Q: What does r²SCAN give for Sn4IrNi3Ca2 [P-4m2]?
A: The tin 5p occupation number per atom is 3.1 and the occupied Sn 5p band centre relative to EF is -3.17 eV.